Computed values

DFT-LDA gives Ru3Ga (space group I4/mmm) (on the lattice of Mn3Ga) a density of states within about 0.2 eV of the Fermi level of 1.042 states/eV per atom and a mean Fermi velocity of 3.847 10⁵ m/s. MACE-MPA-0 (machine-learned potential) gives InGaPAs (space group C2) (C2 order) an energy relative to the I212121 order of 2.016 meV/atom. PW91 gives V2W2CN3 (space group Pmm2, no. 25) (+2% (001) biaxial strain) a volume of 10.0 Å³/atom. DFT (PBE) gives Fe2Ni (space group P-3m1, no. 164) (-2.4% (0001) biaxial strain) (remark: doubtful) an energy relative to the unstrained cell of 18.48 meV/atom. SevenNet-0 (machine-learned potential) gives ordered Mg0.2Zn0.8O (space group I-4m2, no. 119) a lowest optical phonon at the zone centre (negative if imaginary) of 87.44 cm⁻¹. DFT (PBEsol) gives FeCoPd2 (space group Fm-3m, no. 225) (at the lattice parameters of FeCoMn2) a density of states within about 0.2 eV of the Fermi level of 1.420 states/eV per atom, a mean Fermi velocity of 2.560 10⁵ m/s, a spin polarisation near the Fermi level of -55.86 %, an elastic constant C11 of 291.7 GPa, an elastic constant C12 of 458.5 GPa and an elastic constant C44 of 223.6 GPa. PBE+U predicts that LiBa2Mn3O6 (space group Fmmm) has a lattice constant a of 8.344 Å, a lattice constant b of 11.63 Å and a lattice constant c of 14.49 Å. DFT (PBEsol) predicts that ordered Mg0.5Hg0.5Se0.5Te0.5 (space group R3m, no. 160) (under uniaxial strain of -3% in the [1-100] direction) (remark: doubtful: the gap is so narrow that the bands may be crossed or inverted) has a calculated smallest direct gap of 0.102 eV. PET-OMat-S (machine-learned potential) predicts that HfNiSi (space group F-43m) has a lowest optical phonon at the zone centre (negative if imaginary) of 241.6 cm⁻¹. HSE06 hybrid DFT predicts that a sheet of HfZrSe4 (+1% uniaxial strain along a shortest lattice vector) has a calculated smallest direct gap of 1.065 eV. r2SCAN meta-GGA gives ordered Ga1.5Al0.5O3 (space group R3, no. 146) (-0.8% (0001) biaxial strain) a strain normal to the (0001) plane of 0.513 %. revPBE gives β-quartz silica a calculated band gap of 5.74 eV. In experiments on SiO2 (quartz, P3121), the band gap is 9.0 eV (approximate).